Within PBEsol, AlCdC2Ni6 (P4/mmm) (2 + 2 superlattice) is found to have a density of electronic states g(E) within roughly 0.4 eV on either side of the Fermi level of 0.545 states/eV per atom.
orthorhombic VTiGe2Si2 (#22) (1 + 1 superlattice) was studied in optB88-vdW, where its calculated energy gap equals 0.0 eV.
Within HSE06+D3(BJ), an isolated sheet of SnS2 (two layers, turned 180°, S over S) is found to have a calculated energy gap of 2.3 eV.
Cu2MnSnSe2S2 (Fmm2) (1 + 1 superlattice) was studied in PBE, where its mean interatomic distance between selenium and its 4 nearest neighbouring atoms equals 2.511 Å.
tetragonal ordered AlSb0.5As0.5 (#115) (2 + 2 superlattice) was studied in HSE06@PBE, where its calculated energy gap equals 1.7 eV.
rhombohedral Ru2CoMnO6 (#146) (1 + 1 superlattice) was studied in PBEsol (remark: not the ground state), where its net magnetic moment μ equals 0.5 μB per atom.
rhombohedral ordered Hg0.5Zn0.5S (#160) was studied in PBE, where its hole effective mass (harmonic mean over directions) equals 0.147 m₀.
hexagonal PtIr (#187) (1 + 1 superlattice) was studied in CHGNet 0.3.0 (machine-learned potential), where its volume equals 15 Å^3/atom.
tetragonal InAgAuCu (#123) (1 + 1 superlattice) was studied in r2SCAN (remark: doubtful: it includes the strain energy of another functional's geometry), where its formation enthalpy equals 0.0 eV atom⁻¹.
cubic NiTiSi (#216) was studied in PET-OMat-S (machine-learned potential), where its bulk modulus B0 equals 139 GPa.
orthorhombic ordered Ta0.25Nb0.75As0.5P0.5 (#25) was studied in PBEsol, where its volume equals 16 Å^3/atom.
Within PBEsol, tetragonal SnZnSb2 (#122) is found to have a volume of 31 Å^3/atom.
Within SCAN, tetragonal Cu4PtNiCo2 (#99) (1 + 1 superlattice) is found to have a net magnetic moment μ of 0.6 μB per atom.
wurtzite AlAs (#186) was studied in GW (G0W0@PBE), where its calculated energy gap equals 2.4 eV. Experimentally, AlAs (zinc blende, F-43m) has a band gap of 2.2 eV (300 K).
tetragonal ordered Mg0.5Zn0.5S0.25Se0.25Te0.5 (#99) (1 + 1 superlattice) was studied in r²SCAN+D4, where its density of electronic states g(E) within roughly 0.4 eV on either side of the Fermi level equals 0.096 states/eV per atom.
orthorhombic ordered ScTa0.5Nb0.5O4 (#51) (2 + 2 superlattice) was studied in PBE, where its ρ equals 5.595 g/cm3, its mean NN distance equals 2.010 Å, its cell parameter a equals 6.931 Å, its b-axis length equals 3.136 Å, its unit cell dimension c equals 13.43 Å and its mean interatomic distance between tantalum and its 6 nearest neighbouring atoms equals 2.012 Å.